DFT results

crystal, symmetry, theory, E_f [eV atom⁻¹]
triclinic Zn15CdSi8O40, #1, r²SCAN, -1.85
rhombohedral InNaS2, #166, r2SCAN+rVV10, -1.12